First-principles data

| crystal | symmetry | system | method | remark | result |
|---|---|---|---|---|---|
| Mg4Pd3In | P4/mmm | - | PET-MAD-S 1.6 (machine-learned potential) | without LO-TO splitting | highest Γ-point phonon frequency 292 cm-1 |
| VAg2 | C2/m, no. 12 | - | r2SCAN | - | ρ 8.966 g/cm³; cell length a 4.994 angstrom; lattice constant b 8.512 angstrom; lattice parameter c 5.044 angstrom; β angle of the conventional unit cell 112.8 deg; ⟨dNN⟩ (Ag site, 12-fold coordination) 2.874 angstrom |
| PrRhNiGeSb | P4/nmm, no. 129 | - | PET-OMat-S (machine-learned potential) | - | atomic volume 19.1 Å3/atom |
| SrSn2Se3 | Immm | -1.2% uniaxial strain along [010] | HSE03 | - | calculated min. direct gap 0.971 eV |
| In4CSeS | Imma | - | PET-MAD-S 1.6 (machine-learned potential) | - | bulk elastic modulus 49 GPa |
| C16H28CuN2O2 | C2/c, no. 15 | (100) plane strained biaxially by -0.75% | mBEEF | - | calculated E_gap 1.45 eV |
| TiRu2Ni | P4/mmm | - | MACE-MPA-0 (machine-learned potential) | - | bulk elastic modulus 199 GPa |
| Cu2CdSiTe4 | Aem2, no. 39 | - | LDA | - | atomic volume 27.3 Å3/atom |
| Ag2CdGeS2Se2 | Fmm2, no. 42 | - | SevenNet-0 (machine-learned potential) | - | formation energy from the elements -0.33 eV per atom |
| Gd3Si2 | P4/mbm | - | r2SCAN | - | magnetization M 4.76 μ_B/atom |
| Cu7Ru | Fm-3m, no. 225 | - | BEEF-vdW | - | calculated E_gap 0.00 eV |
| Ru2Hf2C3 | C2/m, no. 12 | uniaxial strain ∥ [001]: +1.5% | SevenNet-l3i5 (machine-learned potential) | - | energy difference ΔE with respect to the unstrained lattice 1.223 meV per atom; σ (uniaxial, tension positive) 2.027 GPa |
| Hg8SSe7 | P3m1 | - | mBEEF | doubtful: it includes the strain energy of another functional's geometry | formation energy from the elements -0.19 eV per atom |
| HfNbO4 | Pc, no. 7 | - | PBEsol | - | N(E) within ~0.4 eV of EF 0.443 states/eV per atom |
| FeNi9Cu2 | P4/mmm | +2.4% uniaxial strain along [001] | r2SCAN | - | average Poisson strain -0.904 % |
| Ni3PtAu2Cu9 | Cm, no. 8 | - | EAM (force field) | - | modulus of rigidity (Hill average) 33.04 GPa; Hill-averaged Young's modulus 91.32 GPa; Poisson's ratio from the Hill-averaged bulk and shear moduli 0.382; longitudinal acoustic velocity (polycrystalline average) 3.855 km/s; vt (polycrystal) 1.683 km/s; Debye temperature from elastic wave velocities 242.6 K |
| lithium indium oxide | R-3m, no. 166 | - | PBEsol | without LO-TO splitting | highest Γ-point phonon frequency 811 cm-1 |
| NbCo2NiSi5 | P3m1, no. 156 | - | MS1 | - | N(E) within ~0.2 eV of EF 0.224 states/eV per atom |
| Nb3VN5 | Cm, no. 8 | - | r2SCAN | - | atomic volume 10.8 Å3/atom |
| LiCrTe2 | P-3m1, no. 164 | - | LDA | - | magnetization M 0.75 μ_B/atom |
| Rb2NiF4 | I4/mmm, no. 139 | uud spin arrangement | EV93 | - | magnetization M 0.10 μ_B/atom |
| Mn4Co8Sn3Si | R-3m | - | PBEsol | - | magnetization M 1.25 μ_B/atom |
| SrPbTeO6 | P312, no. 149 | - | PBEsol | - | elastic stiffness constant C13 49.08 GPa; elastic stiffness constant C33 88.17 GPa; elastic stiffness constant C44 37.13 GPa; Poisson's ratio from the Hill-averaged bulk and shear moduli 0.304; longitudinal acoustic velocity (polycrystalline average) 4.696 km/s; vt (polycrystal) 2.494 km/s |
| TiWRu3Al3 | Pmm2, no. 25 | - | r2SCAN | - | formation energy from the elements -0.33 eV per atom |